Simulation summary

formula	space group	functional	result
Ta4V5	P-3m1	r²SCAN	elastic tensor component C33 239.1 GPa; elastic tensor component C44 54.23 GPa; Poisson's ratio (Hill) 0.393; isotropic aggregate VP 4.657 km/s; polycrystalline transverse sound velocity 1.952 km/s; elastic-constant Debye temperature TD 263.9 K
MgZnSe2	Pmn21	PBEsol	calculated VBM–CBM gap 1.82 eV